Simulation summary

alpha-quartz SiO2 in P3_221, trigonal, cadmium on the silicon site (Cd(Si)), charge +2, spin 2, about C2 symmetry, nucleus: O with 2 Si at 1.59 to 1.63 Å, 2.47 Å from the atom with the most spin, mean of 2 alike by HSE06 hybrid DFT (remark: a lower, rearranged state exists; the ground state is unsure) → ¹⁷O Fermi contact term -1.43 MHz, ¹⁷O dipolar hyperfine coupling T (A∥ = a_iso + 2T) -4.75 MHz, eQV_zz/h at the ¹⁷O nucleus -4.94 MHz, nuclear quadrupole coupling asymmetry η 0.76, site spin magnetisation (Voronoi-cell integration) 0.102 electrons, s-orbital spin population in the atom's PAW sphere 0.002 electrons
zinc blende AlN with Mg on 8.33% of the cation sites and Ge on 8.33% of the cation sites, stress-free, one quasi-random Al40Mg4Ge4N48 cell by r²SCAN+rVV10 → volume per cation site 21.22 Å^3
(Sr, Sn)-codoped w-AlN with Sr on 12.5% and Sn on 12.5% of cation sites, stress-free, single Al36Sr6Sn6N48 special quasirandom structure, collective polarization reversal through the hexagonal-BN-like intermediate by DFT-LDA (remark: not checked against measurements) → ferroelectric switching energy barrier 238.0 meV per formula unit, energy offset of the reversed-polarization state from the starting state, without dopant migration -14.9 meV per formula unit, half of the polarisation reversal 2P_s along the c-axis 123.5 μC/cm2
monoclinic As2Se3, cadmium on the arsenic site (Cd(As)), site 4e (3 × Se, mean bond length 2.42 Å) by r²SCAN+rVV10 → cadmium Bader net charge at a total defect charge of +3 0.84 e, cadmium Bader net charge at a total defect charge of +1 0.84 e, cadmium Bader net charge at a total defect charge of -1 0.78 e
Si–N bond cleavage by aqueous HF2⁻ in the silicon nitride cluster model SiF3-NHSiF3, 3 added explicit waters, c(etchant) = 1 mol/L, along the associative path by ωB97M-V/C-PCM//B3LYP-D4 (remark: this method missed its lab check) → relative Gibbs energy of TS4 (2 H transfers, 25 °C, separated reactants taken as zero) -7.0 kJ mol⁻¹, relative Gibbs energy of TS5 (H transfer, 25 °C, separated reactants = 0) -42.9 kJ mol⁻¹, free energy of intermediate 5 (adduct) at 25 °C with respect to the separated reactants -50.9 kJ mol⁻¹, Gibbs energy ΔG of transition state 6 (silicon–nitrogen bond cleavage) at 25 °C referenced to the reactants at infinite separation -40.6 kJ mol⁻¹, G(product complex) − G(separated reactants) at 25 °C -92.1 kJ mol⁻¹
reaction vtms* → Si(CH3)3* + CH2CH* on Al/Cu-terminated η2-CuAl(001) (axes b < c < a), vtms: vinyltrimethylsilane, SiC5H12 by optB88-vdW//rev-vdW-DF2 (remark: the same calculation in rev-vdW-DF2 missed its lab check) → ETS − EIS, with the adsorbed reactant as initial state 1.71 eV, Ea,app (from the gas-phase reactant) -0.12 eV
an extra Rh atom in amorphous SrTiO3, charge -1, mean over cells' lowest sites by r2SCAN meta-GGA (remark: this method missed its lab check; a learned potential made the glass) → distance from Rh to its nearest neighbor 2.00 Å
(Mg, Ti)-codoped w-AlN with Mg on 8.33% and Ti on 8.33% of cation sites, (0001)-oriented film at +1% biaxial strain, single Al40Mg4Ti4N48 special quasirandom structure, lowest unconstrained polarization-switching path found for 48 formula units by HSE06 on r²SCAN+rVV10 geometries → calculated Eg (at the transition state) 2.9 eV
gas-phase insertion pathway from Si(CH3)4 + SiF2 to CH3Si(CH3)2SiF2CH3 by ωB97M-V//ωB97X-D3(BJ) → quantum tunnelling correction factor at 100 °C from the Eckart model for the highest transition state 1.1, quantum tunnelling correction factor at 200 °C from the Eckart model for the highest transition state 1.1, quantum tunnelling correction factor at 300 °C from the Eckart model for the highest transition state 1, quantum tunnelling correction factor at 400 °C from the Eckart model for the highest transition state 1
a-Ga-Zn-O (cation ratio Ga:Zn = 1:2), Zn atom (bonded to 4 O; 3.08 Å from the defect) at interstitial H (charge +1; as a hydroxyl; nearest metals Ga at 2.2 Å, Ga at 2.4 Å, Zn at 2.5 Å, Zn at 2.7 Å and Zn at 2.9 Å) by r2SCAN meta-GGA (remark: not checked against measurements; a learned potential made the glass; without the cell's charged background, about 0.2 eV higher per unit of positive charge; with the core hole its sign may differ) → ΔEB(Zn 1s, initial state) with respect to the pristine-film Zn average 0.07 eV, Zn 1s binding energy shift in the initial-state approximation, relative to the same atom without the defect 0.05 eV
transition state of the gas-phase oxidative addition Mo(EtCp)2 + SiH4 → MoH(EtCp)2(SiH3), via the spin-triplet route by ωB97X-D3(BJ) → breaking silicon–hydrogen bond distance 1.60 Å, MBO of the breaking Si–H bond 0.61, distance between the Mo and Si atoms of the bond being made 2.69 Å, forming-bond Mo-Si Mayer BO 0.53, distance between the Mo and H atoms of the bond being made 1.99 Å, forming-bond Mo-H Mayer BO 0.32
aqueous cleavage of the Si-O bond of Si(CH3)(OH)2-OSiH3 (a cluster model of a low-k organosilicate) by H2O2 (keeping its O-O bond), 3 added explicit waters, c(etchant) = 1 mol/L, along the associative path by B3LYP-D4/C-PCM (remark: this method missed its lab check) → rise in G at 25 °C evaluated between the same two points as the ωB97M-V barrier 103.5 kJ mol⁻¹
a-In-Zn-O (cation ratio In:Zn = 1:5), O atom (bonded to 2 In and 2 Zn; 3.92 Å from the defect) at interstitial H (charge +1; as a hydroxyl; nearest metals Zn at 2.3 Å, Zn at 2.4 Å, In at 2.5 Å, In at 2.7 Å and Zn at 2.9 Å) by HSE06 on r²SCAN geometries (remark: such values missed their lab check; a learned potential made the glass) → ¹⁷O C_Q -1.81 MHz
c-Si, substitutional gold dopant neighboring a silicon interstitial (Au(Si)–Si(i)), spin magnetic moments of 1 and 0 μB in charge states 0 and -1, respectively, metastable in charge state 0 by HSE06 hybrid DFT (remark: it has rearranged away from the named sites; one charge is never the lowest (negative U)) → ΔQ in the one-dimensional configuration coordinate diagram (0/-1) 16.33 amu^½ Å, max. atomic displacement, 0/-1 1.11 Å
alpha-GaN, cadmium on the gallium site neighboring cadmium on the gallium site (Cd(Ga)–Cd(Ga)), charge -1, spin 1/2, about Cs symmetry, nucleus: Cd with 4 N at 2.15 to 2.19 Å, part of the defect, 2.19 Å from the atom with the most spin, the lower in isotropic coupling's size of 2 such by PBEsol on HSE06 geometries → site spin magnetisation (Voronoi-cell integration) 0.037 electrons
bare Ir(111), reaction W(CO)6 → W(CO)5* + CO* (dissociative adsorption), 1.02 nm² cell by RPBE//r²SCAN+rVV10 (remark: r2SCAN+rVV10 missed its lab check on barriers; a barrierless path may exist; a higher saddle may lie on the way; other bonds change too) → ΔE‡ (from the start of the path) 0.04 eV, apparent barrier referenced to separated reactants -0.45 eV, ΔE‡_rev 0.04 eV
transition state of the gas-phase ligand exchange Ti(N(CH3)2)2Cl2 + Si2H6 → TiH(N(CH3)2)2Cl + SiH3SiH2Cl, on the singlet surface by ωB97X-D3(BJ) → distance between the Si and Cl atoms of the bond being made 2.28 Å, forming-bond Si-Cl Mayer BO 0.69
gaseous Si(NMe2)3(NEtMe), name: tris(dimethylamino)(ethylmethylamino)silane by G0W0@ωB97X-D3(BJ)//ωB97X-D3(BJ) → ionization energy of occupied level 1, counted from the highest, degenerate levels grouped 8.0 eV, ionization energy of occupied level 2, counted from the highest, degenerate levels grouped 8.4 eV, ionization energy of occupied level 3, counted from the highest, degenerate levels grouped 8.6 eV, ionization energy of occupied level 4, counted from the highest, degenerate levels grouped 11.7 eV, ionization energy of occupied level 5, counted from the highest, degenerate levels grouped 12.0 eV, ionization energy of occupied level 6, counted from the highest, degenerate levels grouped 12.2 eV
elementary step HI_ad → H_ad + I_ad on the Rh(111) surface in the presence of 9.9 coadsorbed CO per nm², supercell area of 1.01 nm² by r²SCAN+rVV10//rev-vdW-DF2 (remark: not checked against measurements; the layer rearranges into a higher form than its reference, and a lower one may exist; the slab's lower magnetic state isn't used) → ΔrE for separately adsorbed species -1.25 eV
a-In-Zn-O (cation ratio In:Zn = 5:1), O atom (bonded to 3 In at 2.08 to 2.11 Å), sample 4, generated by quenching, no defect introduced by r²SCAN with semicore states (remark: such values missed their lab check; a learned potential made the glass) → ¹⁷O C_Q 3.82 MHz
reaction Cu(Me-amd)* → Cu* + Me-amd* on Al-terminated θ-CuAl2(001) precovered with 6.8 CH3 per nm², 1.46 nm² cell, Me-amd: N,N'-dimethylacetamidinate by harmonic transition-state theory on rev-vdW-DF2 (remark: this method missed its lab check on clean surfaces' barriers; the surface itself rearranges; the layer rearranges into a higher form than its reference, and a lower one may exist; the saddle has no imaginary mode on a rigid slab; may be too fast, as any rise to the separated fragments isn't counted) → decadic logarithm of the forward rate coefficient in s⁻¹ at 200 °C 9.9, decadic logarithm of the forward rate coefficient in s⁻¹ at 300 °C 10.2, decadic logarithm of the forward rate coefficient in s⁻¹ at 400 °C 10.5
aqueous H2O2 oxidation of Si–H in Si(SiH3)2F-H with HCl present, a cluster model of Si, 3 more explicit waters, c(etchant) = 1 mol/L, etchant preassembled, oxidation in multiple steps by LC-ωPBE-D3(BJ)/SMD//B3LYP-D4 (remark: this method missed its lab check) → Gibbs free energy of association of the separated reactants into the reactant complex at 25 °C 8.2 kJ mol⁻¹, free energy of the adduct intermediate relative to the isolated reactants at 25 °C 64.1 kJ mol⁻¹, Gibbs free energy change from the free reactants to the second transition state (H–O bond forms as the Si–H and O–O bonds break) at 25 °C 132.6 kJ mol⁻¹, G(product complex) − G(separated reactants) at 25 °C -430.0 kJ mol⁻¹
wurtzite AlN in P63mc, Zr on Al's site next to interstitial N, charge -1, spin 1/2, about C1 symmetry, nucleus: N with 4 Al at 1.82 to 1.96 Å, 4.5 Å from the atom with the most spin by PBEsol on HSE06 geometries (remark: this charge is never the stable one) → isotropic part of the nitrogen-14 hyperfine tensor 14.7 MHz, axial part b of the ¹⁴N hyperfine interaction (A∥ = a_iso + 2b) 3.38 MHz, ¹⁴N nuclear quadrupole coupling constant -0.65 MHz, site spin magnetisation (Voronoi-cell integration) 0.068 electrons
zinc-blende InP in F-43m, Sb migration by the interstitial mechanism, path: the lowest for long-range travel, charge +1 by r2SCAN meta-GGA (remark: a rival form or path lies close; this method missed its lab check) → lowest principal component of the activation elastic dipole tensor, transition state minus the orientation average of the ground state (positive if the crystal expands) -6.9 eV, middle eigenvalue of ΔP = P_saddle − ⟨P_ground state⟩, with ⟨ ⟩ the average over orientations (positive for lattice expansion) -2.0 eV, largest principal value of the saddle-point elastic dipole tensor relative to the orientationally averaged ground-state dipole tensor (positive for lattice expansion) 5.3 eV